Simulation summary

Mg30SnVO32 (space group #123) by HSE06 → calculated band gap with SOC 2.96 eV